{"formula": "SiCl2 adsorbed on Mo/Si-terminated tetragonal MoSi2(110)", "xc": "rev-vdW-DF2", "smallest bond length between Cl of the adsorbate and Mo of the surface [Å]": 2.65, "shortest Si(adsorbate)–Si(surface) bond length [Å]": 2.28, "smallest bond length between Si of the adsorbate and Mo of the surface [Å]": 2.93, "maximum Cl–Si bond distance in the adsorbate [Å]": 2.22}